Simulation summary

Compound; Space group; System; Functional; Remark; Result
amorphous InGaZnO4 (cooled at 270 K/ps); -; "O atom (bonded to 1 In and 2 Ga; 3.46 Å from the defect) at interstitial H (charge +1; as a hydroxyl; nearest metals Ga at 2.3 Å, Ga at 2.5 Å, In at 3.2 Å, Ga at 3.4 Å and In at 3.5 Å)"; HSE06 on r²SCAN geometries; "such values missed their lab check; a learned potential made the glass; includes a lasting rearrangement of the glass"; ¹⁷O quadrupole coupling C_Q (eQV_zz/h) 5.70 MHz
molybdenum disilicide; I4/mmm; C11b structure, uniaxial [001] tension superimposed on a constant hydrostatic tensile stress of 2 GPa, other stress components relaxed, stress and strain relative to the hydrostatic state; RPBE; -; "true stress at 1% tensile strain 4.21 GPa; true stress at 2.5% tensile strain 9.84 GPa; true stress at 5% tensile strain 17.4 GPa; true stress at 7.5% tensile strain 22.8 GPa"
isolated neutral Na–In atom pair; -; lowest-lying electronic state obtained; scalar-relativistic r²SCAN; -; "splitting between the two lowest-energy electron configurations found (R = 1.3 Å) 0.63 eV; splitting between the two lowest-energy electron configurations found (R = 1.4 Å) 0.54 eV; splitting between the two lowest-energy electron configurations found (R = 1.5 Å) 0.45 eV; splitting between the two lowest-energy electron configurations found (R = 1.6 Å) 0.37 eV; splitting between the two lowest-energy electron configurations found (R = 1.8 Å) 0.16 eV; splitting between the two lowest-energy electron configurations found (R = 2 Å) 0.08 eV"
AuAl; P21/m; Al vacancy, the 2e Al site whose nearest neighbor is Au at 2.61 Å, cell with β = 92°; LAK + defect scattering theory; not checked against measurements; isotropic average of the dilute-limit defect resistivity per at.% 13.9 μΩ cm per at.%
first intermediate in the H3PO4-assisted hydrolysis of the Si-N bond of the silicon nitride cluster model Si(NH2)3-NH2 in aqueous solution; -; "3 further explicit waters, etchant at 1 mol/L, associative path; at this point: adduct"; B3LYP-D4/C-PCM; -; "Si-N bond distance (bond to the leaving group) 1.871 angstrom; Si–O bond distance (new bond) 1.840 angstrom; entering group–reaction centre–leaving group bond angle 85 degrees"
t-Hf0.5Zr0.5O2 (P42/nmc) with 6.25% N on the anion sites and 3.12% compensating O vacancies (per O site); -; zero stress, one Hf16Zr16O58N4 special quasirandom structure (SQS); r²SCAN+rVV10; "this method missed its lab check; the tetragonal cell is distorted, and is tetragonal only on average; the cell is held, and may deform if free"; "mean static k value at fixed strain 38.0; lowest principal static dielectric constant at constant strain 22.4; intermediate principal static dielectric constant (strain-clamped) 45.2; largest principal low-frequency dielectric constant, clamped (fixed strain) 46.4"
diamond cubic silicon; -; boron in an interstitial position; DFT-r2SCAN; "the guest may have taken a host atom's site; may be far off, from a poor partition"; Q_Bader(B), q = +1 -1.44 e
C adatom on the Ru(0001) surface with an initial N areal density of 3.9 nm⁻²; -; slab area 1.02 × 10⁻¹⁴ cm² per cell; optB88-vdW//rev-vdW-DF2; "the same calculation in rev-vdW-DF2 missed its lab check on clean surfaces; the layer rearranges into a higher form than its reference, and a lower one may exist; the search may have missed a lower arrangement of the layer"; "ΔE_form (ref. CH4(g) and H2(g)) 2.04 eV; shift in adsorption energy vs. the clean surface (positive if weaker) 0.89 eV"
free-standing (100) slab of monoclinic (P21/c) HfO2 with 5 cation layers; -; without adsorbed species; r²SCAN+rVV10; this method missed its lab check; "interlayer relaxation between cation layers 1 and 2 relative to the bulk (numbered from the surface with the higher vacuum level) -2.3 %; interlayer relaxation between cation layers 2 and 3 relative to the bulk (numbered from the surface with the higher vacuum level) 0.1 %; interlayer relaxation between cation layers 3 and 4 relative to the bulk (numbered from the surface with the higher vacuum level) -1.6 %; interlayer relaxation between cation layers 4 and 5 relative to the bulk (numbered from the surface with the higher vacuum level) -1.7 %"
rutile germanium dioxide; P4_2/mnm; copper replacing germanium, ground-state structure at each charge state q; DFT-HSE06; "the supercell may bias an open shell's anisotropy; not checked against measurements"; "hydrostatic strain-induced shift in formation energy for charge state q = 0 at ΔV/V = -1.5% 74 meV; hydrostatic strain-induced shift in formation energy for charge state q = 0 at ΔV/V = +1.5% -75 meV; E_form(ε_biax = -2%) − E_form(ε_biax = 0), (001) plane, q = 0 132 meV; E_form(ε_biax = +2%) − E_form(ε_biax = 0), (001) plane, q = 0 -119 meV; formation energy relative to the unstrained crystal at -1% strain under [100] uniaxial stress, defect charge 0 15 meV; formation energy relative to the unstrained crystal at +1% strain under [100] uniaxial stress, defect charge 0 -19 meV"
vacancy-compensated Sr-doped Pca2₁ Hf0.5Zr0.5O2, Sr on 6.25% of cation sites and vacancies on 3.12% of O sites; -; (111) film, +2% biaxial strain, one Hf15Zr15Sr2O62 SQS; r²SCAN+rVV10; -; "effective coordination number of oxygen 3.2; mean bond length around O 2.143 angstrom"
chd adsorbed on Mo(321); -; chd: 1,3-cyclohexadiene; rev-vdW-DF2; this method missed its lab check; "adsorbate binding energy (negative = attractive) -2.97 eV; ΔE_form (ref. CH4(g) and H2(g)) 3.58 eV"
wurtzite aluminum nitride; P6_3mc; beryllium-vacancy pair (Be_Al–V_Al), spin-polarized, total moment 1 μB at charge state +1 and 0 μB at charge state 0, not the lowest-energy structure but a metastable one at charge state 0; HISS; "the same atoms are lower as another defect; such values missed their lab check"; "vertical luminescence energy for conduction-band electron capture, initial defect charge +1 3.62 eV; vertical photoionisation energy for electron release from charge state 0 5.45 eV; E_em for hole capture at q = 0 (vertical, if radiative) 1.17 eV; vertical absorption energy for exciting a valence band electron to the defect at charge +1 3.00 eV"
one ruthenium atom incorporated on the silicon sublattice of NiSi at 4.9 Å below the Ni/Si-terminated (111) face; -; lattice constants ordered b < a < c; BEEF-vdW on rescaled rev-vdW-DF2 geometries; the same calculation in rev-vdW-DF2 missed its lab check on pure metals; energy to replace one silicon atom with ruthenium using the elemental solids as reservoirs 2.16 eV
amorphous In2O3; -; "In atom (bonded to 4 O; to 5 O without the defect; 3.67 Å from the defect) at an O vacancy holding one H (charge +1; as H on metal; the missing O was bonded to 4 In; nearest metals In at 2.0 Å, In at 2.5 Å, In at 2.6 Å, In at 3.0 Å and In at 3.7 Å)"; LAK on r²SCAN geometries; "such values missed their lab check, which had only other elements; a learned potential made the glass"; indium-115 quadrupolar coupling C_Q 214 MHz
amorphous SiO2 with 4.1 F per nm²; -; "C atom (in C3H6O; bonded to 3 H and C; C-C 1.51 Å) of reacted acetone (inserted into a surface Si-O bond), coverage 0.69 per nm²"; r²SCAN ΔSCF on r²SCAN+rVV10 geometries; "its lab check passed, but had no case like this; one small patch, and a learned potential made the glass; the surface is metastable, as it has a lower form; other products may be lower"; C 1s binding energy (referenced to the vacuum level of the adsorbate-free surface, calibrated to one measured line) 290.45 eV
Si DB with Si_2O backbonding near the interface of Hf0.5Zr0.5O2/SiO2/Si(001); -; 0.6 Å below the upper SiO2/Si(001) interface (interface 1), in the Si; DFT-HSE06; "one site in one model; one charge is only metastable; this method failed its lab check"; "defect level for the vertical transition from charge -1 to 0, measured from the silicon valence band edge 0.91 eV; Franck-Condon relaxation energy in charge state 0 after the vertical transition from -1 0.45 eV; mass-weighted distortion ΔQ (0/-1) 2.6 amu^½ Å"
bare W(110) surface; -; "reaction C4H12NSi* + H2O → C4H13NSi + OH* at a full inhibitor layer of bis(dimethylamino)dimethylsilane (bound by SiMe2(NMe2)2 → SiC4H12N* + C2H6N*; 1.3 per nm²), 10 Pa gas pressure, 1.48 nm² cell"; transition-state theory on rev-vdW-DF2//r²SCAN+rVV10; "r2SCAN+rVV10 missed its lab check on layers' densities and losses; the products lie above the transition state; with estimated vibrations"; decadic logarithm of the rate coefficient in s⁻¹ for reaction out of the adsorbed state at 250 °C 11.8
gas-phase conversion of SiH2Cl2 to SiH2ClN(CH3)2 via protonolysis by HN(CH3)2 with release of HCl; -; -; r²SCAN-D4//ωB97X-D3(BJ); -; 298 K reaction enthalpy 22.7 kJ mol⁻¹
hydrogen-passivated Ge(100)-2×1 surface with one hydrogen atom on each dimer atom; -; etch step (*Ge)2(*GeH)GeF + HCl(g) → (*Ge)(*GeH)GeClF + *GeH (HCl breaking the Ge-Ge back bond), simulation box with 1.28 nm² in-plane area; HSE06-D3(BJ)//r²SCAN+rVV10; not checked against measurements; "energy of adsorption before reaction (negative = favourable) -0.43 eV; E_rxn (product minus isolated reactants) -0.07 eV"
tungsten disilicide; I4/mmm; diffusion of interstitial boron; DFT-r2SCAN; not checked against measurements; "classical migration barrier in the [001] direction (no zero-point correction) 2.05 eV; E_m along [001] (with ZPE) 2.02 eV"
Cl at the coincidence-site-lattice interface Ir(111)/bcc Ta(110); -; Γ = 1/0.77 atoms/nm², 6:5 interface supercell, twisted by 19.5°, Ta lattice strained 0.8% and -1.3%; DFT-r2SCAN; "not checked against measurements; an idealized interface, with no sites tried inside the Ta; the conductor would break within itself first"; solute free-surface segregation energy, Ir fracture surface vs bulk Ir substitutional site (negative if favourable) -6.27 eV
a-GeSe2; -; reaction Se-Se + HF → Se-F + H-Se of one molecule with one Se-Se bond, at one 2.36 Å bond picked as typical, with the attacked Se bonded to 1 Se and 1 Ge, and the leaving Se to 1 Ge and 1 Se at an angle of 98° to the bond; r²SCAN+rVV10; "barely checked against measurements; a learned potential made the glass; probably about 0.2 eV too low, to judge by coupled cluster on molecules; the attacked bond doesn't fully break; a higher saddle may lie on the way"; "transition-state energy relative to the gas-phase molecule and pristine glass 1.91 eV; activation energy E_a from the lowest-energy pre-reaction state at the bond 2.31 eV"
gas-phase dissociative electron attachment e⁻ + nHexNH2 → CH3CH2CH2CH2CH2 + CH2NH2⁻; -; parent molecule: hexylamine; r²SCAN-D4//ωB97X-D3(BJ); not checked against measurements; 0 K thermochemical threshold energy 3.80 eV